First-principles data

the gas-phase ligand exchange Ti(N(CH3)2)4 + SiH2Cl2 → TiH(N(CH3)2)3 + SiHCl2N(CH3)2
functional: ωB97X-D3(BJ)
Ti-H distance (new bond in the first product): 1.73 Å
Ti-H Mayer bond order (new bond in the first product): 0.92
Hirshfeld charge on the Ti in the first product: 0.43 e
Si-N distance (new bond in the second product): 1.69 Å
Si-N Mayer bond order (new bond in the second product): 1.24
Hirshfeld charge on the Si in the second product: 0.37 e